Calculated properties

1. orthorhombic Ca3PtZn2 [Pnma, #62]: DFT (r2SCAN) phonon-limited resistivity at room temperature along the most conductive direction (r2SCAN) 30.64 micro-ohm cm, maximum-to-minimum directional resistivity ratio from the r²SCAN functional 2.89, phonon-limited resistivity at 77 K from the Ziman formula (r2SCAN) 10.23 micro-ohm cm, temperature coefficient of the phonon-limited resistivity at room temperature in r2SCAN 0.347 % per K, Drude momentum relaxation time at room temperature calculated with r²SCAN 11.3 fs, plasma energy ħω_p (r2SCAN) 2.90 eV
2. orthorhombic Ti4SiN2 [Cmcm, #63]: DFT (r2SCAN) phonon-limited resistivity at room temperature along the most conductive direction (r2SCAN) 28.87 micro-ohm cm
3. monoclinic Hf4ZrC4 [C2/m, #12]: DFT (r2SCAN) phonon-limited resistivity at room temperature along the most conductive direction (r2SCAN) 13.94 micro-ohm cm, maximum-to-minimum directional resistivity ratio from the r²SCAN functional 2.71, phonon-limited resistivity at 77 K from the Ziman formula (r2SCAN) 1.79 micro-ohm cm, temperature coefficient of the phonon-limited resistivity at room temperature in r2SCAN 0.471 % per K, Drude momentum relaxation time at room temperature calculated with r²SCAN 19.1 fs, plasma energy ħω_p (r2SCAN) 3.66 eV
4. γ-TiCu: DFT (r2SCAN) phonon-limited resistivity at room temperature along the most conductive direction (r2SCAN) 16.36 micro-ohm cm
5. tetragonal Ni3RhAl4 [P4/mmm, #123]: DFT (r2SCAN) phonon-limited resistivity at room temperature along the most conductive direction (r2SCAN) 7.24 micro-ohm cm
6. rhombohedral Hf5BN4 [R-3m, #166]: DFT (r2SCAN) phonon-limited resistivity at room temperature along the most conductive direction (r2SCAN) 25.11 micro-ohm cm, maximum-to-minimum directional resistivity ratio from the r²SCAN functional 1.42, phonon-limited resistivity at 77 K from the Ziman formula (r2SCAN) 3.71 micro-ohm cm, temperature coefficient of the phonon-limited resistivity at room temperature in r2SCAN 0.413 % per K, Drude momentum relaxation time at room temperature calculated with r²SCAN 5.3 fs, plasma energy ħω_p (r2SCAN) 5.74 eV
7. monoclinic Ca4Cu [C2/m, #12]: DFT (r2SCAN) phonon-limited resistivity at room temperature along the most conductive direction (r2SCAN) 19.16 micro-ohm cm
8. beta1-trinickel silicide: DFT (r2SCAN) phonon-limited resistivity at room temperature along the most conductive direction (r2SCAN) 36.36 micro-ohm cm, maximum-to-minimum directional resistivity ratio from the r²SCAN functional 1.00, phonon-limited resistivity at 77 K from the Ziman formula (r2SCAN) 5.07 micro-ohm cm, temperature coefficient of the phonon-limited resistivity at room temperature in r2SCAN 0.375 % per K, Drude momentum relaxation time at room temperature calculated with r²SCAN 34.7 fs, plasma energy ħω_p (r2SCAN) 1.97 eV